Computed values

rhombohedral B6Ba2O12Pb in #148, Sr_Ba center, 1 of 4 replaced by GW (G0W0@PBEsol) => calculated largest Eg near the Fermi energy 5.906 eV, calculated energy gap between occupied and unoccupied states 5.906 eV
monoclinic Al2In3P4Sb in #8 by r2SCAN+rVV10 => calculated largest Eg near the Fermi energy 0.811 eV, calculated energy gap between occupied and unoccupied states 0.811 eV
monoclinic MnNaO6Si2 in #15, Ni_Mn center, 1 of 4 replaced by DFT-r2SCAN (remark: doubtful) => calculated largest Eg near the Fermi energy 0.839 eV
monoclinic Br3LiPb in #11, Na_Li center, 1 of 6 replaced by DFT-r2SCAN => calculated largest Eg near the Fermi energy 3.431 eV, calculated energy gap between occupied and unoccupied states 3.431 eV
AgNCO in R-3, Co substituting for Ag, 8.33% Co by DFT-HSE06 => calculated largest Eg near the Fermi energy 2.855 eV, calculated energy gap between occupied and unoccupied states 2.855 eV, cell spin magnetic moment 2 μ_B, maximum local spin moment 1.926 μ_B
Mg4Ag8Ga4OF27 in Pm by DFT-HSE06 => calculated largest Eg near the Fermi energy 1.769 eV, calculated energy gap between occupied and unoccupied states 1.592 eV, maximum local spin moment 0.454 μ_B
monoclinic Al3As7Ga2In2 in #8, neutral Ga_Al center (site 3 of 3), calculated in a cell of 56 atoms by DFT-PBEsol => calculated largest Eg near the Fermi energy 0.243 eV, calculated energy gap between occupied and unoccupied states 0.243 eV
Cu2ZnSiS4 in Pmn21 by DD-PBE0 => calculated largest Eg near the Fermi energy 2.538 eV, calculated energy gap between occupied and unoccupied states 2.538 eV [measured: band gap 3.1 eV (wurtz-stannite, indirect, E parallel to c, extrapolated to 0 K)]